Computed values

compound  symmetry  system  method  remark  result
Hf2NbGa  P4/mmm  -  r²SCAN  -  volume 19.1 A^3/atom
Mn$_{3}$Al$_{2}$Si$_{3}$  P$\bar{1}$  -  r2SCAN+rVV10  -  N(E) within ~0.4 eV of E$_{F}$ 0.378 states/eV per atom; degree of spin polarisation around E$_{F}$ -73.27 %; maximum atom-resolved spin moment 1.398 μB
Ta$_{4}$V$_{3}$  P6/mmm  neutral tantalum-on-vanadium antisite defect (Ta$_{\mathrm{V}}$), 28-atom cell  PBEsol  -  N(E) within ~0.4 eV of E$_{F}$ 1.000 states/eV per atom
MgAuZn2  I4/mmm  -  r²SCAN  -  N(E) within ~0.4 eV of E$_{F}$ 0.222 states/eV per atom
La$_{4}$SbN$_{2}$  P2$_{1}$/m  neutral vacant lanthanum site (Va$_{\mathrm{La}}$) (16-fold site), 28-atom cell, from the pure elements  PBEsol  -  E$_{form}$ 2.20 eV
Ga$_{3}$AlN$_{2}$As$_{2}$  Cm  (010) surface, 5.3 Å film  HSE06  -  theoretical energy band gap 1.44 eV
LuLi4Ag  P6/mmm  -  PBEsol  -  volume 18.7 A^3/atom
rock-salt SrPo  -  (001) surface, 13.5 Å film  PBEsol+SOC  doubtful: it includes the strain energy of another functional's geometry  γ$_{surf}$ 0.30 J m-2
Zr$_{2}$CrN$_{3}$  Immm  (010) surface, 9.0 Å film  LDA  -  E$_{vac}$ − E$_{F}$ 2.99 eV
CoNi$_{3}$Ge$_{2}$Si$_{2}$  Amm2  -  N12  -  N(E) within ~0.4 eV of E$_{F}$ 0.269 states/eV per atom
Sn$_{5}$Ge$_{7}$  P3  aluminum substituting for tin (Al$_{\mathrm{Sn}}$) (next to 1 Ge and 3 Sn), 1 in 15  optB88-vdW  doubtful: it includes the strain energy of another functional's geometry  ΔE$_{sub}$ -0.09 eV
HfCoSi  Pnma  scandium substituting for hafnium (Sc$_{\mathrm{Hf}}$), 1 in 8  PBEsol  -  N(E) within ~0.4 eV of E$_{F}$ 0.681 states/eV per atom
RbVBr$_{3}$  -  (10$\bar{1}$0) slab, about 13 Å thick, with Cs for the outermost Rb  HSE06  -  maximum atom-resolved spin moment 2.661 μB
Sr$_{4}$Au$_{2}$N  I4/mmm  (001) surface, 15.7 Å film  SevenNet-0 (machine-learned potential)  -  γ$_{surf}$ 0.18 J m-2
ZnInAsTe  R3m  (11$\bar{2}$0) surface, 4.3 Å film  r2SCAN+rVV10  -  γ$_{surf}$ 0.48 J m-2
FePd$_{2}$Zn  -  (110) slab, about 8 Å thick, with In for the outermost Zn  vdW-DF-cx  -  E$_{vac}$ − E$_{F}$ 4.41 eV
Zn$_{2}$Sn$_{2}$PAs$_{3}$  C2  sulfur substituting for phosphorus (S$_{\mathrm{P}}$), 1 in 4  HSE06  doubtful: it includes the strain energy of another functional's geometry  ΔE$_{sub}$ 0.38 eV
Hg$_{3}$S$_{2}$Te  Cc  (010) surface, 13.0 Å film  MS-PBEl  -  valence band maximum below the vacuum level 5.17 eV
β1-Ni$_{3}$Si  -  platinum substituting for silicon (Pt$_{\mathrm{Si}}$), 1 in 8  r²SCAN  -  ΔE$_{sub}$ 2.49 eV
β-InSe  -  aluminum substituting for selenium (Al$_{\mathrm{Se}}$), 1 in 16  r2SCAN+D3(BJ)  -  a 4.054 angstrom; unit-cell edge length c 16.71 angstrom; ⟨d⟩ from the doped site to its 3 NNs 2.647 angstrom; change in average atomic volume -0.227 %
HfZrSnN  P$\bar{6}$m2  neutral zirconium-on-hafnium antisite defect (Zr$_{\mathrm{Hf}}$), 32-atom cell, from the pure elements  SevenNet-0 (machine-learned potential)  -  E$_{form}$ -0.03 eV
scheelite-type BaWO$_{4}$  -  magnesium substituting for tungsten (Mg$_{\mathrm{W}}$), 12.5% Mg  HISS  -  theoretical HOMO-LUMO gap 4.372 eV; M$_{tot}$ per cell 4 μB; maximum atom-resolved spin moment 0.838 μB
PdPtSe4  P21/c  -  r²SCAN  doubtful: the cell and its end members may not have kept one structure  excess enthalpy over a mechanical mixture of Pbca PdSe$_{2}$ and Pbca PtSe$_{2}$ 7.970 meV/atom
ZrNi$_{2}$Si$_{2}$  I4/mmm  -  MS-PBEl  -  N(E) within ~0.4 eV of E$_{F}$ 0.589 states/eV per atom